Compound; Symmetry; System; Theory; Result
PdCd3; Pm-3m; -; GGA-PBEsol; density of states N(E) averaged over approximately EF ± 0.4 eV 0.322 states/eV per atom
C5GeSi4Sn2; Pm, monoclinic; neutral tin-site vacancy (V_{Sn}) (site 2 of 2), 24-atom supercell; GGA-PBE; density of states N(E) averaged over approximately EF ± 0.4 eV 0.159 states/eV per atom
Sc8Al7Au; Fd-3m; far pair; GGA-PBEsol; density of states N(E) averaged over approximately EF ± 0.4 eV 0.656 states/eV per atom
Si6CGe5; P3m1; V substituting for Si (site 6 of 6), 1 in 18; optB88-vdW; "density of states N(E) averaged over approximately EF ± 0.4 eV 0.151 states/eV per atom; electron spin polarization in an energy window around EF 37.18 %; net μ_spin per cell 1.173 Bohr magnetons; maximum local spin moment 1.173 Bohr magnetons"
Ti2MoSi6; C222; Fe substituting for Mo, 1 in 4; GGA-PBE; "density of states N(E) averaged over approximately EF ± 0.4 eV 0.369 states/eV per atom; electron spin polarization in an energy window around EF 0.10 %"
ThIrGa; P31m; -; r²SCAN; density of states N(E) averaged over approximately EF ± 0.4 eV 0.591 states/eV per atom
SSeTi; P-3m1, trigonal; bismuth on the selenium site (Bi_{Se}), doped with 12.5% bismuth; PBE+D3(BJ); density of states N(E) averaged over approximately EF ± 0.4 eV 0.418 states/eV per atom
Cu6IrRh; P-6m2, hexagonal; neutral rhodium-on-copper antisite (Rh_{Cu}) (site 1 of 2), 24-atom supercell; GGA-PBE; density of states N(E) averaged over approximately EF ± 0.4 eV 0.877 states/eV per atom